[RPBE//rev-vdW-DF2] Mo(321): cyclo[CH(CH2CH3)CH2CH2CH2CH2CH2]* → cyclo[C(CH2CH3)CH2CH2CH2CH2CH2]* + H* (remark: the reactant is unbound in this method, so this means little): activation barrier from the adsorbed reactant = 0.96 eV
[rev-vdW-DF2] decomposition of surface-bound CH2C(O)CHC(CH2)O to surface-bound CH2C(O)CHC(CH)O and hydrogen adatom on Ru(0001) (remark: this method missed its lab check): activation barrier from the adsorbed reactant = 0.96 eV